DFT results

| Crystal | Symmetry | System | Functional | Remark | ω_max(Γ) [cm-1] |
|---|---|---|---|---|---|
| Ta3HfCN3 | Amm2 | - | PET-OMat-S (machine-learned potential) | without LO-TO splitting | 710 |
| WTe2 | - | atomically thin sheet | revPBE | without LO-TO splitting | 237 |
| Ti2LaNaS6 | P4/mmm | - | MACE-MPA-0 (machine-learned potential) | without LO-TO splitting | 360 |
| GaInMgO4 | R3m | - | SevenNet-l3i5+D3(BJ) (machine-learned potential) | without LO-TO splitting | 633 |
| CoAgO2 | R-3m | +0.75% uniaxial strain parallel to [0001] | CHGNet 0.3.0+D3(BJ) (machine-learned potential) | without LO-TO splitting | 490 |
| MoWS2Te2 | P3m1 | biaxially strained by +1.5% in the (0001) plane | PBE+D3(BJ) | without LO-TO splitting | 407 |
| Pb2SSe | Pmm2 | - | revPBE | without LO-TO splitting | 98 |
| Na6CS | P-6m2 | - | MACE-MPA-0 (machine-learned potential) | without LO-TO splitting | 302 |